First-principles data

At the DFT (PBEsol) level, trigonal AgAuNiSn (space group P3m1) (10 GPa) shows a cell volume per atom of 15.8 Å³ per atom.

According to vdW-DF-C09, hexagonal NaTaO2 (space group P63/mmc) has a cell volume per atom of 10.8 Å³ per atom.